DFT results

HSE06 predicts that Co4 Ge2 Hf1 Si2 Ta2 in Immm (remark: doubtful: it includes the strain energy of another functional's geometry) has an energy of mixing ΔE_mix (reference states: Ta3Co4Ge2Si2 and Hf3Co4Ge2Si2, both in space group Immm) of -17.48 meV atom⁻¹. HSE06 predicts that Co4 Ge2 Hf2 Si2 Ta1 in Imm2 (remark: doubtful: it includes the strain energy of another functional's geometry) has an energy of mixing ΔE_mix (reference states: Ta3Co4Ge2Si2 and Hf3Co4Ge2Si2, both in space group Immm) of -10.99 meV atom⁻¹.